Formula  Space group  Case  Functional  Remark  Result
fluorinated alpha-Al2O3(0001), 10.2 F/nm²  -  reaction Al(NMe2)* + F* + HNMe2(g) → Al(NMe2)2* + HF(g) at a top Al atom (originally bonded to 3 F and 3 O), surface: rebuilt, cell area: 1.37 nm²  HSE06-D3(BJ)//r²SCAN+rVV10  not checked against measurements; the surface has many rebuilt forms, and lower ones may exist  reaction energy of ligand uptake 0.10 eV
first transition state in the aqueous cleavage of the Si-Si bond of Si(OH)3-SiH2CH3 (a cluster model of carbon-doped silicon) by HF  -  3 further explicit waters, etchant at 1 mol/L, associative path; at this point: Si-F forms  B3LYP-D4/C-PCM  -  Si(central)–Si(leaving) bond length 2.335 Å; magnitude of the imaginary wavenumber 117 1/cm; interatomic distance r(Si-F) for the developing bond 2.096 Å; bond angle between the attacking and departing groups 80 deg
non-crystalline In-Zn oxide of metal composition In:Zn = 1:5  -  O atom (bonded to 1 In and 3 Zn; 2.94 Å from the defect) at an O vacancy holding two H (charge 0; as two H on metals; the missing O was bonded to 4 Zn; nearest metals Zn at 1.7 Å, Zn at 2.0 Å, Zn at 2.1 Å, Zn at 2.6 Å and In at 3.1 Å)  r2SCAN  such values missed their lab check; a learned potential made the glass  ¹⁷O quadrupole coupling C_Q (eQV_zz/h) -1.86 MHz; ηQ 0.29
ferroelectric Pca2_1 Hf0.5Zr0.5O2(001) film sandwiched between W(110) electrodes under short-circuit conditions  -  8 cation planes thick, ordered alloy, bcc W strained to fit the film, abrupt single-domain model, polarization counted from cubic fluorite, with Mo in place of the metal of the electrode's first plane at its top interface, polarized toward the top interface, at the interface that the polarization points toward  r²SCAN+rVV10  not checked against measurements; the film reconstructed here  areal number density of film Hf to electrode Mo contacts 13.9 per nm²; shortest contact distance between film Hf and electrode Mo atoms 2.84 Å; average Hf–Mo contact length (Hf in the film, Mo in the electrode) 3.28 Å
hydroxylated monoclinic HfO2(-111) surface (2.3 terminal OH/nm², 2.3 bridging OH/nm²)  -  C atom (in C4H12NSi; bonded to 3 H and C; one of 2 alike) of the adsorbed product of the step O-H* + SiH2(NEt2)2 → O-SiH2(NEt2)* + HNEt2, surface coverage 0.76 nm⁻²  HSE06 ΔSCF on r²SCAN+rVV10 geometries  its lab check passed, but had no case like this; the product may have lower forms  C 1s core-level binding energy (CLBE, from the surface's pre-adsorption vacuum level, aligned to one measured peak) 289.81 eV
the reactant complex of the gas-phase ligand exchange ReCl5 + AlI3 → ReCl4I + AlClI2  -  triplet  ωB97X-D3(BJ)  -  Al-Cl bond distance (bond that forms during the reaction) 2.36 Å; Mayer bond index of the Al-Cl bond that the reaction creates 0.56
β-Ga2O3  #12  F–Ti complex (FO–TiGa), charge +1, spin 1/2, on the O site with 3 Ga at a mean 1.91 Å and the Ga site with 6 O at a mean 2.00 Å, about C1 symmetry, nucleus: Ti with 5 O at 1.95 to 2.14 Å and 1 F at 2.14 Å, part of the defect and with the most spin  PBEsol on HSE06 geometries  transition-metal guests' couplings missed their lab check; the orbital term is left out, and may be large  ⁴⁷Ti anisotropic hyperfine coupling b (A∥ = a + 2b) 14.3 MHz
SiO2 on the (110) surface of Si0.75Ge0.25 constrained in plane to the silicon lattice  -  Si atom (bonded to 4 O at 1.59 to 1.63 Å; 3.4 Å from the defect's centre; 2.5 Å into the amorphous SiO2 from the interface) at interstitial H (charge -1; 0.1 Å into the Si0.75Ge0.25 from the interface) in a stack  HSE06 ΔSCF  atoms' shifts narrowly missed their lab check; one small model of the interface; the frozen core made Si's shifts 12% too large in test molecules  Si 2p chemical shift relative to the same atom in the absence of the defect -0.76 eV
clean (-111)-oriented monoclinic ZrO2 surface  -  C atom (bonded to H, C and 2 Co) of intact adsorbed dicobalt hexacarbonyl tert-butylacetylene, surface coverage 0.75 nm⁻²  r²SCAN on r²SCAN+rVV10 geometries  at best metastable, as a reacted form is lower  ground-state QTAIM charge of C -0.24 e
reaction Si3H8* → SiH3SiH2* + SiH3* on Si-terminated PtSi(011) (axes b < a < c) precovered with 6.3 Cl per nm²  -  periodic surface cell of 1.58 square nanometres  RPBE//rev-vdW-DF2  the reactant is unbound in this method, so this means little  barrier height from the adsorbed reactant to the transition state 2.82 eV
ferroelectric Pca2_1 Hf0.5Zr0.5O2(001) film sandwiched between Hf-terminated HfN(111) electrodes under short-circuit conditions  -  abrupt monodomain MFM stack, ordered alloy of 8 cation layers, rs-HfN strained to the ferroelectric's lattice, P with respect to cubic fluorite  TASK on r²SCAN+rVV10 geometries  not checked against measurements; the electrode is strained by up to 5.3%; the film became distorted at an interface  out-of-plane electric field Ez inside the film (negative if antiparallel to P) -3.3 MV/cm
gas-phase dissociative ionization e⁻ + YCl3(NMe3) → YCl3 + NMe3⁺ + 2 e⁻  -  -  ωB97M-V//ωB97X-D3(BJ)  not checked against measurements  0 K thermochemical threshold energy 9.47 eV
a 6-atom Fe cluster on Ti(0001)  -  unreacted with the surface  PBEsol  the same calculation in r2SCAN+rVV10 missed its lab check; includes a change of the slab's own moment; a larger cell may hold a lower, longer shape; the program warned about an electronic state; the slab's magnetism may be an artefact; its magnetic state differs between methods  heaped or upright form energy, taken relative to the flat-lying form 0.83 eV
Mo3Si  #223  Nb_i migration  r2SCAN  -  Bader charge on Nb in the most stable configuration 0.85 e; local magnetic moment on Nb in the most stable configuration 0 μB; defect-induced volume change upon relaxation, lowest-energy state 28.0 Å3; shortest Nb-Mo distance in the lowest-energy state 2.47 Å; shortest Nb-Si distance in the lowest-energy state 2.77 Å
2H-AlN  -  C–vacancy complex (CN–VAl), spin magnetic moments of 1 and 0 μB in charge states +1 and 0, respectively, metastable in charge state +1  HISS  it has rearranged away from the named sites; one charge is never the lowest (negative U); the same atoms are lower as another defect  ΔQ in the one-dimensional configuration coordinate diagram (+1/0) 1.83 amu^½ Å; max. atomic displacement, +1/0 0.19 Å
non-crystalline Ga-Zn oxide of metal composition Ga:Zn = 1:5  -  O atom (bonded to 4 Zn; 3.79 Å from the defect) at interstitial H (charge -1; as a hydroxyl; nearest metals Zn at 2.3 Å, Zn at 2.3 Å, Zn at 2.4 Å, Zn at 2.4 Å and Zn at 2.5 Å)  HSE06 on r²SCAN geometries  such values missed their lab check; a learned potential made the glass; it may ionize in a larger cell; metals trap two of the electrons, and in HSE06 such forms are almost never as stable as charge +1; includes a lasting rearrangement of the glass  ¹⁷O quadrupole coupling C_Q (eQV_zz/h) 1.52 MHz